Within PBEsol on r²SCAN+rVV10 geometries, rutile TiO2 with 2 Al for Ti and 1 Mo for Ti in 8 formula units (lowest arrangement found, stress-free, space group Imm2, the ideal rutile cell's axes a ≤ b) (remark: not checked against measurements; functionals give different space groups) is found to have an average Born effective charge of Al along the a axis of 4.06 e and an average Z*bb(Al) of 4.06 e.